Computed values

Formula, Symmetry, Case, Theory, Remark, Result, observed
HfV8W3, P3m1, "neutral vacant tungsten site (Va_W) (next to 3 Hf, 12 V and 1 W), 36-atom host supercell", optB88-vdW, -, DOS within ~0.4 eV of E_F 1.014 states/eV per atom, -
Mn5Ni, P-62m, -, MACE-MPA-0 (machine-learned potential), -, Voigt–Reuss–Hill shear modulus 66.26 GPa; Hill-averaged Young's modulus 169.4 GPa; single-crystal elastic constant C11 248.3 GPa; single-crystal elastic constant C12 110.0 GPa; single-crystal elastic constant C13 35.88 GPa; single-crystal elastic constant C33 286.5 GPa, -
MnCoNi2, I4/mmm, "(100) surface, 5.2 Å film", DFT (PBEsol), -, vacuum work function 4.77 eV, -
Cr2Fe4AlGa, P-4m2, -, TPSS, -, DOS within ~0.4 eV of E_F 1.119 states/eV per atom; spin polarisation near the Fermi level 23.16 %; largest local spin magnetic moment μ_spin 2.285 μ_B, -
(10-11) Pd2AuBi4 surface, R-3m, 3.9 Å thick film, r2SCAN+SOC, doubtful, vacuum work function 4.31 eV, -
(010) KAs2 surface, C2/m, 10.9 Å thick film, MACE-MPA-0 (machine-learned potential), -, E_surf 0.27 J/m^2, -
(100) Li2PtF6 surface, P42/mnm, 9.3 Å thick film, DFT (PBEsol), -, mean nearest-neighbour distance 1.901 Å; film thickness (nucleus to nucleus) 8.895 Å; shortest interatomic distance d_min 1.719 Å, -
(11-20) rh-In2O3 surface, -, 8.3 Å thick film, DFT (PBEsol), -, electron affinity (EA) 5.92 eV, In2O3 (Ia-3): electron affinity = 4.5 eV